Computed values

unmodified HfO₂(001) in the monoclinic phase, ordered monolayer of the carboxylic acid C13H23F3O2 (R-COOH → RCOO* + H*, R = 12,12,12-trifluorododecyl, H* on a surface anion), grafting density 3.79 molecules/nm², 1 per simulation cell by r²SCAN+rVV10 on rev-vdW-DF2 geometries (remark: not checked against measurements; the surface may rebuild to a lower form; includes a rearrangement of the surface) → monolayer formation energy per molecule from the uncoated substrate and the vapor (negative values favorable) -3.72 eV
zinc-blende gallium phosphide [#216], V_Ga-Si_Ga complex, charge +1, spin 3/2, about Cs symmetry, nucleus: Si with 4 P at 2.26 to 2.29 Å, part of the defect, 5.97 Å from the atom with the most spin by HSE (remark: the ground state is unsure; the isotropic part lacks core polarization) → Si-29 contact hyperfine constant -0.99 MHz, ²⁹Si anisotropic HFCC A_aniso (A∥ = A_iso + 2A_aniso) -0.46 MHz
CHCHCC on Si/Ti-terminated Ti₅Si₃(0001) by RPBE//rev-vdW-DF2 (remark: the same calculation in rev-vdW-DF2 missed its lab check; the program warned about an electronic state) → formation energy relative to CH₄(g) and H₂(g) 5.14 eV
hexagonal lanthanum oxide [#164], V_O-Ge_La complex, charge -1, on the O site with 4 La at 2.37 to 2.45 Å, atom: Ge with 2 O at 1.98 to 2.08 Å, part of the defect by PBEsol ΔSCF on r²SCAN geometries (remark: such values missed their lab check) → ΔEB(Ge 2p) relative to Ge_La (q = +1) -2.24 eV
CrO₂Cl₂ + H₂O₂ → CrO₂(OOH)Cl + HCl (gas-phase protonolysis) by ωB97M-V//ωB97X-D3(BJ) (remark: this method missed its lab check on transition metals' reaction enthalpies) → enthalpy change from reactants to products at 298 K 5.2 kJ/mol, reaction Gibbs free energy (T = 100 °C, p = 1 bar) 9.4 kJ/mol, reaction Gibbs free energy (T = 200 °C, p = 1 bar) 10.5 kJ/mol, reaction Gibbs free energy (T = 300 °C, p = 1 bar) 11.5 kJ/mol, reaction Gibbs free energy (T = 400 °C, p = 1 bar) 12.3 kJ/mol
hafnon (hafnium silicate), V_O-La_Hf complex, charge -2, spin 1/2, about Cs symmetry, nucleus: Si with 3 O at 1.70 to 1.72 Å, 2.99 Å from the atom with the most spin by PBEsol on HSE06 geometries (remark: the isotropic part lacks core polarization) → Si-29 contact hyperfine constant -90.8 MHz, ²⁹Si anisotropic HFCC A_aniso (A∥ = A_iso + 2A_aniso) -9.22 MHz
α-quartz silica, Hᵢ-C_Si complex, total magnetic moment 1 μB for q = 0 and 0 μB for q = -1, metastable configuration at q = 0 by HSE (remark: one charge is never the lowest (negative U); such barriers missed their lab check, and real ones can be far lower) → ΔEb for electron capture, q = 0 (classical, from potential energy curves along the configuration coordinate) 0.02 eV, Marcus barrier for electron capture in charge state 0 0.03 eV, Marcus-theory energy barrier to hole capture, initial charge -1 0.36 eV
a-InZnO (In:Zn = 2:1), In atom (neighbours O at 2.07, 2.07, 2.08, 2.09 and 2.18 Å; nearest metal Zn at 3.22 Å; 2.63 Å from the defect) at interstitial H (charge +1; as a hydroxyl; nearest metals Zn at 2.4 Å, In at 2.6 Å, In at 2.7 Å, In at 2.7 Å and Zn at 3.0 Å) by LAK ΔSCF on r²SCAN geometries (remark: not checked against measurements; a learned potential made the glass; includes a lasting rearrangement of the glass; without the cell's charged background, about 0.2 eV higher per unit of positive charge) → indium 3d core-level binding energy minus its mean value in the film without defects -0.15 eV